Computed values

Calculations on Mg3TiNi2 in Fd-3m, no. 227 with r²SCAN yield a phonon-limited resistivity at 300 K of 29.0 μΩ cm.
With r²SCAN, we obtain for Li3BS3 (lithium orthothioborate) in Pnma, no. 62 a nearest neighbours (B–S) of 1.83 Å and a nearest neighbours (Li–S) of 2.45 Å.
With r²SCAN + spin-orbit coupling, we obtain for Cd2P3I in C2/c a undoped Seebeck coefficient (best conducting, 900 K) of -428 μV/K, a undoped Seebeck coefficient (second, 900 K) of -335 μV/K and a undoped Seebeck coefficient (third, 900 K) of -580 μV/K.
With r²SCAN+rVV10, we obtain for double perovskite cesium sodium indium chloride a vibrational free energy (50 K) of 22 meV/atom, a vibrational free energy (100 K) of 16 meV/atom, a vibrational free energy (200 K) of -12 meV/atom, a vibrational free energy (298 K) of -50 meV/atom, a vibrational free energy (600 K) of -212 meV/atom and a vibrational free energy (1000 K) of -486 meV/atom.